Q: What does HSE06 hybrid DFT give for monoclinic CdSbSe2Cl (space group C2/m) (in the unit cell of CdSbS2Cl)?
A: The calculated energy band gap is 2.02 eV.

Task: estimate the PBEsol+DMFT result for monoclinic CrLi3H6 (space group C2/m).
Answer: calculated energy band gap 2.56 eV

Q: What does HSE06+D3(BJ) give for monoclinic BiSbSe4 (space group C2/m)?
A: The calculated energy band gap is 0.00 eV.

Q: What does DFT (PBEsol) give for orthorhombic Ni5Ta3 (space group Cmmm)?
A: The calculated energy band gap is 0.00 eV.